[HSE06] Hf3Ge2 (space group P4/mbm), Cd substituting for Ge, 1 in 12: substitutional energy = 2.66 eV
[PBEsol] Cd3S2Se (space group No. 43), Te substitutional on Se, 1 in every 4 substituted: substitutional energy = 0.52 eV
[MACE-MPA-0 (machine-learned potential)] Ga5As3Se3 (space group No. 25), Ge substitutional on As (site 1 of 2), 1 in every 12 substituted: substitutional energy = 0.82 eV
[r2SCAN+D3(BJ)] Hg2Zn2SeTe3 (space group No. 6), I substitutional on Se (site 1 of 2), 1 in every 4 substituted: substitutional energy = 0.62 eV
[optB88-vdW] LiCdPSe4 (space group No. 82), Pb substitutional on Li, 1 in every 5 substituted (remark: doubtful: it includes the strain energy of another functional's geometry): substitutional energy = 2.76 eV
[AM05] Mg2YPt9 (space group P4/mmm), Cu substituting for Mg, 1 in 4 (remark: doubtful: it includes the strain energy of another functional's geometry): substitutional energy = 2.06 eV
[r2SCAN] Ca5Ge3H (space group No. 69), Bi substitutional on Ge (9-fold site), 1 in every 12 substituted: substitutional energy = -0.49 eV
[PET-MAD-S 1.6 (machine-learned potential)] La5Ag2Sn (space group No. 140), Lu substitutional on La (12-fold site), 1 in every 20 substituted: substitutional energy = 0.26 eV
[vdW-DF2] In6AsSb5 (space group No. 2), Si substitutional on Sb (site 3 of 3), 1 in every 10 substituted (remark: doubtful: it includes the strain energy of another functional's geometry): substitutional energy = 1.08 eV
[PET-OMat-S (machine-learned potential)] MnCoPtZn (space group F-43m), Au substituting for Co, 1 in 8: substitutional energy = 0.01 eV
[r2SCAN] Nb2Se3Te (space group No. 187), Cl substitutional on Te, 1 in every 6 substituted (remark: doubtful: it includes the strain energy of another functional's geometry): substitutional energy = -1.66 eV
[r2SCAN+D3(BJ)-ATM] In2GaAlAs4 (space group No. 6), O substitutional on As (next to 1 Ga and 3 In), 1 in every 16 substituted (remark: doubtful: it includes the strain energy of another functional's geometry): substitutional energy = -1.17 eV
[r2SCAN+SOC] InGa3PAs3 (space group P3m1), S substituting for P, 1 in 4 (remark: doubtful: it includes the strain energy of another functional's geometry): substitutional energy = 0.33 eV
[LDA] Al8C3N4 (space group No. 166), Se substitutional on C (4-fold site), 1 in every 12 substituted (remark: doubtful: it includes the strain energy of another functional's geometry): substitutional energy = 0.92 eV
[PBEsol] In2Ti2O7 (space group No. 12), P substitutional on O (2-fold site), 1 in every 21 substituted: substitutional energy = 6.76 eV
[GAM] MgCd2Se3 (space group P1), Cl substituting for Se (site 1 of 6), 1 in 12 (remark: doubtful: it includes the strain energy of another functional's geometry): substitutional energy = 0.08 eV